DFT results

crystal; space group; case; method; remark; result
CaNb₃O₆; Immm; (1 0 1) face; RPBE; -; adsorption energy of CO by RPBE -0.36 eV
Nd₂MgIr₂; P4/mbm; -; r²SCAN; -; "shear modulus 25 GPa; Young's modulus 68 GPa"
Y2ScGa3O9; P63cm; -; HSE; -; computed band gap 4.78 eV
Ti₃Hg₃O; Fd-3m; -; r2SCAN+rVV10; -; formation energy -0.69 eV per atom
KNi4Sb2; R-3m; -; r²SCAN; -; "shear modulus 16 GPa; Young's modulus 45 GPa"
disilicon dinitride oxide; Cmc2₁; -; a search for surface states (r2SCAN); -; "computed reach of empty surface states into the gap 1.07 eV; computed reach of filled surface states into the gap 0.15 eV; computed part of the gap that surface states fill 1.22 eV"
FeCoSi₂; P2₁; (1 0 0) face; RPBE; -; adsorption energy of O by RPBE -0.162 eV
Lu₂NiIn₂Sn₄; Cmmm; (1 3 0) face, non-spin-polarized; GGA-PBEsol; -; work function 4.23 eV
Sc5GeS4; I4/m; (001) surface; r²SCAN; -; adsorption energy of whole NH3 in r2SCAN -0.93 eV
divanadium carbide; P-3m1; (01-12) face; r2SCAN+rVV10; -; surface energy 3.22 J/m²
Sc₂₄Ge₈ON₁₆; P-6m2; non-spin-polarized; r²SCAN; -; formation energy -1.71 eV per atom
Zr2BS; R-3m; -; r2SCAN+rVV10; -; bulk modulus 148 GPa
Pm2MgSe4; Fd-3m; -; r2SCAN+rVV10; -; bulk modulus 55 GPa
BaSrTa2O7; Cmcm; -; r2SCAN+rVV10; -; bulk modulus 136 GPa
K₂MgSnTe₄; I-42m; -; r2SCAN+rVV10; -; formation energy -0.91 eV per atom
Cu₂MgGeTe₄; I-42m; -; a search for surface states (r2SCAN); a narrow gap among heavy atoms, without spin-orbit coupling; computed semilocal surface band gap 0.44 eV
Nb₄FeSi; P4/mcc; -; r²SCAN; -; "largest atomic moment 1.86 μB; magnetisation 0.00 T; size of the spin polarisation at Fermi level 0.00 %; lead of parallel spins over the best other order -19 meV per magnetic atom"
PdSc7Hf16N16; Fmmm; -; GGA-PBEsol; -; computed band gap 0.00 eV
MgCoAl₄; Pmma; -; r²SCAN; -; energy of the cheapest swap of two unlike atoms 1.09 eV
Tl₂Pt₂O₇; Fd-3m; -; G₀W₀@r2SCAN; -; computed band gap by G0W0 1.70 eV
Hf₄Co₄Ge₇; I4/mmm; -; r²SCAN; -; formation energy -0.49 eV per atom
BiTiO₃Cl; C2/m; -; HSE; -; volume 16.1 Å³ per atom
Al₇Ta₁₆AsO₄₈; Fmmm; -; r²SCAN; -; "largest atomic moment 0.20 μB; magnetisation 0.00 T; lead of parallel spins over the best other order -8 meV per magnetic atom"
B11 TiAu; P4/nmm; -; r²SCAN; -; "shear modulus 68 GPa; Young's modulus 179 GPa"
Ca₄AgIn₁₂; Im-3m; -; r²SCAN; -; bulk modulus 45 GPa
CaMgTi2O6; R3; start: r²SCAN; GW (G₀W₀@r2SCAN); -; computed band gap 5.92 eV
alpha-Ga₄GeO₈; -; iron atom occupying a germanium lattice site (Fe_Ge); the study of a defect (r2SCAN, against HSE06's band edges); -; defect's formation energy in mid-gap, under the growth that favours it 0.95 eV
LiCd2InS4; I-42m; -; HSE; -; volume 24.2 Å³ per atom
LaTiN₂; Pmmn; (1 0 2) face; r²SCAN; -; work function 3.34 eV
TiCu3Al2; P63/mmc; -; r²SCAN; -; "spin polarisation of the current, negative for the minority spin 0.00 %; lowest plasma frequency of any direction 3.06 eV; highest plasma frequency of any direction 3.71 eV; resistivity times mean free path 15.2 10⁻¹⁶ Ω m²; resistivity times mean free path, along the best axis 13.9 10⁻¹⁶ Ω m²; resistivity times mean free path, along the worst axis 18.7 10⁻¹⁶ Ω m²"
Cu2MnTe3; Pmmn; -; r2SCAN+rVV10; -; "barrier to sliding 7.85 meV/Å²; barrier to sliding, at the harder gap if there are two 7.85 meV/Å²"
SrCaCrNbO₆; Pc; (1 1 1) face; r²SCAN; -; surface energy 1.48 J/m²